First-principles data

formula & symmetry & functional & formation energy [eV/atom] & lab value \\
\hline
tetragonal ordered ZnSe$_{0.5}$S$_{0.5}$ & P$\bar{4}$m2, no. 115 & r2SCAN+rVV10 & -0.89 & - \\
monoclinic BiIn$_3$Te & P2$_1$/m, no. 11 & r2SCAN+rVV10 & -0.11 & - \\
tetragonal Co$_2$GeTa & I4/mmm, no. 139 & r2SCAN & -0.18 & - \\
HoErOsB6 & Pbam & LDA & -0.75 & - \\
triclinic GdO$_{16}$VZr$_6$ & P1, no. 1 & r2SCAN & -3.54 & - \\
monoclinic AgO$_6$ScSrTe & P2$_1$, no. 4 & r2SCAN & -2.19 & - \\
CdBe4Te5 & Cmc21 & r2SCAN+rVV10 & -0.44 & - \\
rhombohedral Cu$_7$IrPd$_6$Pt$_{18}$ & R32, no. 155 & r2SCAN & -0.08 & - \\
orthorhombic CaSe$_5$Si$_2$ & Cmce, no. 64 & r2SCAN & -0.95 & - \\
monoclinic ordered Zr$_{0.5}$Ti$_{0.5}$O$_2$ & C2/c, no. 15 & r2SCAN+U & -3.57 & ZrTiO4 (Pbcn): formation enthalpy -2024.1 kJ/mol (298 K) \\
orthorhombic CuMo$_3$S$_8$V & Pnnm, no. 58 & r2SCAN & -0.92 & - \\
hexagonal AlErZn & P6$_3$mc, no. 186 & r2SCAN & -0.53 & - \\
triclinic O$_{13}$Y$_2$Zr$_5$ & P1, no. 1 & r2SCAN & -3.80 & - \\
tetragonal Ga$_2$GeTi & I4/mmm, no. 139 & r2SCAN & -0.28 & - \\
triclinic HfI$_{14}$Mg$_2$Sn$_3$ & P1, no. 1 & HSE06 & -0.85 & - \\
monoclinic NiPd$_3$Si$_4$ & Pm, no. 6 & r2SCAN & -0.48 & - \\
In2GaAlTe4 & I-42m & r2SCAN+rVV10 & -0.40 & - \\
Mn4CoCSb4 & I4/m & r2SCAN & -0.07 & - \\
AuAlS2 & Pna21 & HSE06 & -0.75 & - \\
tetragonal O$_9$Sr$_8$ & P4/mmm, no. 123 & r2SCAN & -2.80 & - \\
triclinic Fe$_3$Na$_2$O$_6$ & P$\bar{1}$, no. 2 & r2SCAN+U+rVV10 & -1.65 & - \\
monoclinic HfK$_2$S$_4$SeZn$_2$ & C2/c, no. 15 & r2SCAN & -1.37 & - \\
CsHf8Ti16C16S12 & P-6m2 & r2SCAN & -1.27 & - \\
monoclinic O$_4$TiW & P2/m, no. 10 & r2SCAN+U & -2.63 & - \\